First-principles data

Zn2P2SeS5 (space group P-1) / HSE06+D3 / theoretical E_gap 3.1 eV